First-principles data

HSE06 run on cubic yttrium oxide, defect pair of Si substituting for Y and Al substituting for Y, charge 0, spin 1/2, on the Y site with 6 O at a mean 2.28 Å and the Y site with 6 O at a mean 2.28 Å, about C1 symmetry, nucleus: Y with 6 O at 2.22 to 2.79 Å, 3.91 Å from the atom with the most spin (remark: hardly checked against measurements for such a metal; this charge is never the stable one; the orbital term is left out, and may be large; the isotropic part lacks core polarization) finished: A_iso(⁸⁹Y) = -68.3 MHz, A_dip(⁸⁹Y) (A∥ = A_iso + 2A_dip) = -5.11 MHz